First-principles data

Pd3Al5 (space group Pmmm)
functional: LDA
remark: doubtful: it includes the strain energy of another functional's geometry
enthalpy of formation: -0.62 eV atom⁻¹